Simulation summary

PBEsol run on MgSc2Ga2 [P4/mbm], +1% biaxial strain in the (001) plane finished: density of states N(E) averaged over approximately EF ± 0.2 eV = 0.760 states/eV per atom, mean biaxial stress (tension positive) = 0.656 GPa
PBEsol run on 8H-ZnS, -1% equibiaxial strain in (10-10) finished: strain energy = 1.828 meV per atom, mean biaxial stress (tension positive) = -1.380 GPa